Simulation summary

With LDA, we obtain for HfZrTiN₃ [#156] a formation enthalpy of -2.20 eV/atom.
Calculations on PtPdGeSi [#11] (+1% biaxial strain in the (100) plane, other dimensions held) with r2SCAN yield a mean NN distance of 2.456 Å, a shortest Si–neighbor distance in the first coordination shell of 2.407 Å and a maximum first-shell Si–neighbour separation r_max of 2.601 Å.
With PBE, we obtain for LuSbO₄ [#18] a compression modulus of 150 GPa.
With r2SCAN, we obtain for Mn₂TeO₄ [#14] a total magnetic moment per atom of 0.00 μB per atom.